First-principles data

formula	symmetry	system	method	isotropic hyperfine parameter A_iso of ¹⁴N [MHz]	¹⁴N dipolar HFCC A_dip (A∥ = A_iso + 2A_dip) [MHz]	¹⁴N nuclear quadrupole coupling constant [MHz]	Voronoi atomic spin population ρ [electrons]
wurtzite AlN	P6_3mc, No. 186	Ca at the Al position paired with Ti at the Al position, charge -1, spin 1/2, about Cs symmetry, nucleus: N with 2 Al at 1.84 Å, 1 Ti at 1.90 Å and 1 Ca at 2.26 Å, 1.9 Å from the atom with the most spin	PBEsol on HSE06 geometries	-3.35	-0.69	0.48	-0.003